r2SCAN with spin–orbit coupling run on antimony pentoxide (Sb2O5) (space group Pbam) finished: SOC-induced valence-band spin splitting = 0.00 meV, α (VB spin splitting) = 0.00 eV Å, conduction-band spin splitting = 0.00 meV, spin-splitting strength α in the conduction band = 0.00 eV Å
r2SCAN with spin–orbit coupling run on Li2Cd(CO3)2 (space group R-3) finished: SOC-induced valence-band spin splitting = 0.00 meV, α (VB spin splitting) = 0.00 eV Å, conduction-band spin splitting = 0.00 meV, spin-splitting strength α in the conduction band = 0.00 eV Å
r2SCAN with spin–orbit coupling run on La2CdGeO6 (space group R-3) finished: SOC-induced valence-band spin splitting = 0.00 meV, α (VB spin splitting) = 0.00 eV Å, conduction-band spin splitting = 0.00 meV, spin-splitting strength α in the conduction band = 0.00 eV Å
r2SCAN with spin–orbit coupling run on Pb2UTeO8 (space group P21/c) finished: SOC-induced valence-band spin splitting = 0.00 meV, α (VB spin splitting) = 0.00 eV Å, conduction-band spin splitting = 0.00 meV, spin-splitting strength α in the conduction band = 0.00 eV Å